With r2SCAN, we obtain for a substitutional As impurity at the Se site (As_{Se}) (site 4 of 5) in trigonal VMo₃S₃Se₅ in #156 (1/15 substitution) an electronic density of states near the Fermi level (within about 0.4 eV) of 0.284 states/eV per atom, an electron spin polarization in an energy window around E_F of -9.64 %, a total magnetic moment per cell of 2.991 μ_B and a max. atomic spin moment m_s of 1.032 μ_B.